rev-vdW-DF2 predicts that atomic S on the Si-terminated tetragonal MoSi2(112) surface (lowest-energy site at a coverage of 1.2 S/nm²) (remark: this method missed its lab check on pure metals) has an adsorption energy (S taken from gaseous H2S minus H2, negative if exothermic) of -1.39 eV. DFT (r2SCAN) predicts that off-center O on the Al site in cubic gold dialuminide [No. 225] (remark: a host atom left its site as it relaxed) has a relaxation volume (192-site supercell) of 5.9 Å³, a distance from the defect atom to the nearest Al atom of 1.78 Å, a displacement of the O defect atom from the center of its site of 1.47 Å and a Bader charge of the O defect atom of -1.56 e.